Calculated properties

| compound | case | functional | remark | result |
|---|---|---|---|---|
| an O vacancy near the interface of Al2O3 on GaN(0001) | 0.8 Å into the amorphous Al2O3 from interface 1, the Ga face, (0001), of GaN against Al2O3, at a site bonded to 2 Al + 1 Ga | HSE06 | one site in one model | net spin magnetic moment in charge state +1 1 μ_B; minimum aluminum–aluminum separation across the vacancy in the +1 charge state 3.10 Å; largest atomic Hirshfeld spin population, on Ga, charge state +1 0.41 μ_B |
| S_ad on free-standing ML 2H-MoS2 | - | HSE06 | such sites, shapes and spins missed their lab check | total magnetic moment (spin only) in charge state +1 1 μ_B; total magnetic moment (spin only) in charge state 0 0.0 μ_B |
| an adatom of Ti on free-standing monolayer 1T-ZrS2 | - | HSE06 | such sites, shapes and spins missed their lab check | total magnetic moment (spin only) in charge state +2 2 μ_B; distance from Ti to the nearest S atom, charge state q = +2 2.39 Å; out-of-plane height of Ti above the monolayer's outer atomic plane in the +2 charge state 1.17 Å; Bader net charge on titanium in charge state +2 1.47 e; total magnetic moment (spin only) in charge state +1 3 μ_B; distance from Ti to the nearest S atom, charge state q = +1 2.36 Å |
| H_i near the Si3N4/Al0.25Ga0.75N interface, both polar faces of Al0.25Ga0.75N | 1.7 Å into the amorphous Si3N4 from interface 1, the metal face, (0001), of Al0.25Ga0.75N against Si3N4, bonded to 1 N at charge +1, bonded to 1 Ga at charge -1 | HSE06 | one site in one model; the defect moves or rebonds away from this site | net spin magnetic moment in charge state +1 0.00 μ_B; shortest bond length of the H atom, to N, charge state +1 1.037 Å; IAO atomic charge of H for the defect in charge state +1 0.31 e |
| S on W's site in free-standing monolayer WS2 (2H) under 4% biaxial tension | - | HSE06 | such sites, shapes and spins missed their lab check | total magnetic moment (spin only) in charge state +1 1 μ_B; total magnetic moment (spin only) in charge state 0 0.0 μ_B; total magnetic moment (spin only) in charge state -1 1 μ_B |
| Si vacancy with added 4 H near the interface of SiO2 on Si(001) (model 3) | 3.4 Å into the Si from interface 1 | HSE06 | one site in one model | net spin magnetic moment in charge state 0 0.00 μ_B |
| O_i near the o-HfO2(100)/a-SiO2 interface | 1.3 Å into the amorphous SiO2 from interface 1, bonded to 1 O + 1 Si at charge 0, bonded to 1 Hf + 1 Si at charge -2 | HSE06 | one site in one model | net spin magnetic moment in charge state -1 1 μ_B; shortest bond length of the O atom, to Si, charge state -1 1.776 Å; IAO atomic charge of O for the defect in charge state -1 -0.51 e; largest atomic Hirshfeld spin population, on O, charge state -1 0.79 μ_B |
| an O vacancy near the interface of amorphous ZrO2 on amorphous Al2O3 | 4.2 Å into the amorphous ZrO2 from interface 1, at a site bonded to 3 Zr | HSE06 | one site in one model | net spin magnetic moment in charge state -2 0.00 μ_B; minimum zirconium–zirconium separation across the vacancy in the -2 charge state 3.57 Å |
| defect complex of an oxygen vacancy and an added nitrogen atom near the a-Al2O3/a-InGa3Zn2O8 heterointerface | 1.2 Å into the amorphous Al2O3 from interface 1 | HSE06 | one site in one model | net spin magnetic moment in charge state 0 1 μ_B; shortest bond length of the N atom, to Al, charge state 0 1.891 Å; IAO atomic charge of N for the defect in charge state 0 -0.70 e; largest atomic Hirshfeld spin population, on N, charge state 0 0.78 μ_B |
| complex of a Ga vacancy and 2 added H near the a-HfO2/a-InGa3Zn2O8 interface | 3.0 Å into the amorphous InGa3Zn2O8 from interface 1 | HSE06 | one site in one model; the passivant doesn't stay bonded at the defect | net spin magnetic moment in charge state +2 1 μ_B; largest atomic Hirshfeld spin population, on O, charge state +2 0.48 μ_B |
| near-interface C dangling bond backed by three Si, SiO2 on 4H-SiC(1-100) | 1.4 Å into the 4H-SiC from interface 2 | HSE06 | one site in one model | net spin magnetic moment in charge state +1 0.00 μ_B; shortest bond length of the C atom, to Si, charge state +1 1.867 Å; IAO atomic charge of C for the defect in charge state +1 -0.58 e |
| substitutional defect Bi_Se in an unsupported 1T-PtSe2 sheet one monolayer thick | - | HSE06 | such sites, shapes and spins missed their lab check | total magnetic moment (spin only) in charge state -1 0.0 μ_B; distance from Bi to the nearest Pt atom, charge state q = -1 2.71 Å; Bader net charge on bismuth in charge state -1 0.72 e |
| interstitial H near the interface of Si3N4 on Si(001) | 2.1 Å into the Si from interface 1, bonded to 1 Si at charge +1, bonded to 1 Si at charge -1 | HSE06 | one site in one model | net spin magnetic moment in charge state 0 1 μ_B; shortest bond length of the H atom, to Si, charge state 0 1.53 Å; IAO atomic charge of H for the defect in charge state 0 -0.08 e; largest atomic Hirshfeld spin population, on Si, charge state 0 0.43 μ_B |
| substitutional W on an In site with added H near the amorphous HfO2/amorphous In3GaZn2O8 interface | 3.0 Å into the amorphous In3GaZn2O8 from interface 1 | HSE06 | one site in one model | net spin magnetic moment in charge state +1 1 μ_B; largest atomic Hirshfeld spin population, on W, charge state +1 0.77 μ_B |
| V_O complex with 2 N replacing 2 neighboring O, near the a-SiO2/a-InGaZnO4 interface | 1.3 Å into the amorphous InGaZnO4 from interface 1 | HSE06 | one site in one model | net spin magnetic moment in charge state +1 1 μ_B; largest atomic Hirshfeld spin population, on N, charge state +1 0.75 μ_B |
| Ti on Zn's site with added H near the interface of amorphous Al2O3 on amorphous InGaZn4O7 | 2.3 Å into the amorphous InGaZn4O7 from interface 1 | HSE06 | one site in one model | net spin magnetic moment in charge state +2 1 μ_B; largest atomic Hirshfeld spin population, on Ti, charge state +2 0.83 μ_B |
| V_O + 2 H near the a-Al2O3/a-InGaZnO4 interface | 0.7 Å into the amorphous InGaZnO4 from interface 2 | HSE06 | one site in one model | net spin magnetic moment in charge state +1 1 μ_B; largest atomic Hirshfeld spin population, on H, charge state +1 0.16 μ_B |
| interstitial Ca atom in a-SiC:H with 42% H | charge 0, mean over cells | r2SCAN | the glass is a bond-switching model | total spin moment at the transition state (TS) of the hop 0 μ_B; distance from Ca to its nearest atom at the transition state of migration 2.03 Å; saddle-point strain energy of the amorphous network during migration 4.47 eV |
| substitutional P on the In site in freestanding InSe monolayer | - | HSE06 | such sites, shapes and spins missed their lab check | total magnetic moment (spin only) in charge state -2 0.0 μ_B; distance from P to the nearest Se atom, charge state q = -2 2.28 Å; Bader net charge on phosphorus in charge state -2 -0.52 e |
| Si dangling bond (three Si back bonds) near the interface of ZrO2/SiO2/Si(001) | 0.6 Å into the Si from interface 1, the upper (001) face of Si against SiO2 | HSE06 | one site in one model | net spin magnetic moment in charge state -1 0.00 μ_B; nearest-neighbor distance of the Si atom, to Si, charge state -1 2.392 Å; IAO atomic charge of Si for the defect in charge state -1 -0.32 e |
| defect complex of an oxygen vacancy and an added hydrogen atom near the a-Al2O3/a-In3GaZn2O8 heterointerface | 0.6 Å into the amorphous In3GaZn2O8 from interface 2 | HSE06 | one site in one model | net spin magnetic moment in charge state +1 0.00 μ_B; shortest bond length of the H atom, to Al, charge state +1 1.673 Å; IAO atomic charge of H for the defect in charge state +1 -0.24 e |
| V_N near the interface of coherently strained Al0.25Ga0.75N on GaN(0001) | 6.1 Å into the Al0.25Ga0.75N from interface 1, the Ga face, (0001), of GaN against Al0.25Ga0.75N, at a site bonded to 1 Al + 3 Ga | HSE06 | one site in one model | net spin magnetic moment in charge state +1 0.00 μ_B; minimum gallium–gallium separation across the vacancy in the +1 charge state 3.17 Å |
| O on Se's site in free-standing monolayer SnSe (puckered) | - | HSE06 | such sites, shapes and spins missed their lab check | total magnetic moment (spin only) in charge state -2 0.0 μ_B; distance from O to the nearest Sn atom, charge state q = -2 2.07 Å; Bader net charge on oxygen in charge state -2 -1.35 e |
| a Si dangling bond (backed by two N and one O) with B in place of the Si near the interface of SiO2 on Si3N4 | 0.7 Å into the amorphous Si3N4 from interface 2 | HSE06 | one site in one model | net spin magnetic moment in charge state 0 0.00 μ_B; shortest bond length of the B atom, to O, charge state 0 1.356 Å; IAO atomic charge of B for the defect in charge state 0 0.50 e |